Computed values

Compound, Space group, Theory, Film's extinction coefficient k at 248 nm, Film's refractive index n at 248 nm
Co9Al7, Pm-3m, "r2SCAN, with independent particles", 1.69, 2.55
NbW2B3, Cmcm, "r2SCAN+D4, with independent particles", 2.46, 2.87
CaPt3S4, Pm-3n, "r2SCAN+rVV10, with independent particles", 1.42, 2.33
SrPbTiSnS6, P21/m, "r2SCAN with the gap of HSE06, with independent particles", 1.76, 3.10
CoTiN2, I-42d, "r2SCAN with the gap of HSE06, with independent particles", 1.33, 2.13
Ba4Pb3Ti4Nb4O24, P-43m, "r2SCAN, with independent particles", 1.52, 2.82
Sr5Ca4MgTe10, P-1, "r2SCAN with the gap of HSE06, with independent particles", 1.43, 2.87
Na16In4GeTe12, I23, "r2SCAN with the gap of HSE06, with independent particles", 1.70, 2.57
defect chalcopyrite ZnGa2Se4, I-4, "r2SCAN+rVV10 with the gap of HSE06, with independent particles", 1.11, 3.23
CuCoO2, C2/m, "r2SCAN+U with the gap of HSE06, with independent particles", 0.57, 2.03
PtCdBi, F-43m, "r2SCAN+rVV10, with independent particles", 1.87, 1.71
Bi4GeSe7, P-3m1, "r2SCAN with the gap of HSE06, with independent particles", 2.62, 0.80
Ta4C3S2, P-3m1, "r2SCAN+D4, with independent particles", 1.81, 2.54
Mg4Ru3OsB16, Pm, "r2SCAN, with independent particles", 2.16, 2.59
Ti4O6NF, Cm, "r2SCAN+U with the gap of HSE06, with independent particles", 1.30, 3.14
Y3C, Immm, "r2SCAN, with independent particles", 1.24, 1.46